First-principles data

At the r2SCAN + Landauer transport level, W at the Σ9 (114)[1-10] symmetric tilt boundary in face-centred cubic Ir (substituting for Ir, 0.8 solute atoms per nm²) (remark: this method missed its lab check on pure metals' clean boundaries; a lower structure may exist; may not be converged) shows a solute-induced increase in specific grain boundary resistance of 0.047 fΩ m², a specific resistance of 0.597 fΩ m², an average probability of electron reflection of 54.9 % and a Landauer G/A of 0.9207 ×10¹⁵ S/m².
At the PBEsol + SOC + Landauer transport level, the bcc W Σ3 (111)[1-10] symmetric tilt GB with Ag at the boundary (substituting for W, 1.44 solute atoms per nm²) (remark: the same calculation in r2SCAN missed its lab check on pure metals' clean boundaries; the functionals differ widely on the added resistance; may not be converged) shows a solute-induced increase in specific grain boundary resistance of -0.010 fΩ m², a specific resistance of 1.43 fΩ m², an average probability of electron reflection of 53.0 % and a Landauer G/A of 0.3714 ×10¹⁵ S/m².
According to r2SCAN + Landauer transport, the Sc-decorated Σ17 (410)[001] symmetric tilt GB in face-centred cubic Cu (substituting for Cu, 1.26 solute atoms per nm²) (remark: this method missed its lab check on pure metals' clean boundaries; may not be converged) has a solute-induced increase in specific grain boundary resistance of 0.076 fΩ m², a specific resistance of 0.205 fΩ m², an average probability of electron reflection of 18.9 % and a Landauer G/A of 0.9208 ×10¹⁵ S/m².
At the PBEsol + Landauer transport level, the bcc Mo Σ17(530)/[001] symmetric tilt GB with Mg solute atoms (substituting for Mo, 3.46 solute atoms per nm²) (remark: the same calculation in r2SCAN missed its lab check on pure metals' clean boundaries; may not be converged) shows a solute-induced increase in specific grain boundary resistance of 0.233 fΩ m², a specific resistance of 1.04 fΩ m², an average probability of electron reflection of 56.3 % and a Landauer G/A of 0.5399 ×10¹⁵ S/m².
At the PBEsol + Landauer transport level, NiAl (CsCl-type) Σ7(321)[-111] STGB with Co substituted for Al (1.09 solute atoms per nm²) (remark: the same calculation in r2SCAN missed its lab check on pure metals' clean boundaries; what a magnetic solute adds depends strongly on the functional; may not be converged) shows a solute-induced increase in specific grain boundary resistance of 0.063 fΩ m², a specific resistance of 0.772 fΩ m², an average probability of electron reflection of 44.7 % and a Landauer G/A of 0.5791 ×10¹⁵ S/m².
At the r2SCAN + Landauer transport level, Ta substituted for Ti at the (113) twin boundary in TiSi₂ (C54 structure) (1.4 solute atoms per nm², with a the shortest axis and c the longest) (remark: this method missed its lab check on pure metals' clean boundaries; the solute hardly binds there; the solute's site lies off the boundary plane; may not be converged) shows a solute-induced increase in specific grain boundary resistance of 0.090 fΩ m², a specific resistance of 1.76 fΩ m², an average probability of electron reflection of 51.4 % and a Landauer G/A of 0.2921 ×10¹⁵ S/m².
According to r2SCAN + Landauer transport, Ni substituting for Co at the Σ5 (310)[001] symmetric tilt grain boundary in fluorite CoSi2 (1.12 solute atoms per nm²) (remark: this method missed its lab check on pure metals' clean boundaries; a lower structure may exist; may not be converged) has a solute-induced increase in specific grain boundary resistance of 0.060 fΩ m², a specific resistance of 2.41 fΩ m², an average probability of electron reflection of 65.8 % and a Landauer G/A of 0.2725 ×10¹⁵ S/m².
At the LAK + Landauer transport level, Ru at the Σ3 (111)[1-10] symmetric tilt grain boundary (coherent twin) in fcc Rh (substituting for Rh, 3.2 solute atoms per nm²) (remark: the same calculation in r2SCAN missed its lab check on pure metals' clean boundaries; the solute hardly binds there; the solute's site lies off the boundary plane; may not be converged) shows a solute-induced increase in specific grain boundary resistance of 0.0306 fΩ m², a specific resistance of 0.0978 fΩ m², an average probability of electron reflection of 17.9 % and a Landauer G/A of 1.833 ×10¹⁵ S/m².
At the PBEsol + Landauer transport level, the Ag-decorated (21-31) twin boundary of hcp-Ru (substituting for Ru, 3.21 solute atoms per nm²) (remark: the same calculation in r2SCAN missed its lab check on pure metals' clean boundaries; may not be converged) shows a solute-induced increase in specific grain boundary resistance of 0.071 fΩ m², a specific resistance of 0.838 fΩ m², an average probability of electron reflection of 55.8 % and a Landauer G/A of 0.6662 ×10¹⁵ S/m².
According to LAK + Landauer transport, Ta substituting for Al at the Σ5 (310)[001] symmetric tilt grain boundary in θ-CuAl2 (1.1 solute atoms per nm²) (remark: the same calculation in r2SCAN missed its lab check on pure metals' clean boundaries; may include another fault beside the boundary; may not be converged) has a solute-induced increase in specific grain boundary resistance of 0.182 fΩ m², a specific resistance of 0.706 fΩ m², an average probability of electron reflection of 39.1 % and a Landauer G/A of 0.5539 ×10¹⁵ S/m².